DFT results

[r2SCAN meta-GGA] ZnBe3Te4 (P-43m): bulk elastic modulus = 57 GPa